amorphous In-Ga-Zn oxide (In:Ga:Zn = 2:1:2), O atom (bonded to 3 Zn; 3.29 Å from the defect) at an O vacancy holding two H (charge +2; as one H on metal and a hydroxyl; the missing O was bonded to 2 In and 2 Zn; nearest metals In at 2.2 Å, In at 2.6 Å, Zn at 2.7 Å, Zn at 3.0 Å and In at 3.8 Å) / HSE06 on r2SCAN geometries (remark: such values missed their lab check; a learned potential made the glass; the structure isn't a minimum in HSE06) / ¹⁷O quadrupolar coupling constant C_Q: 5.07 MHz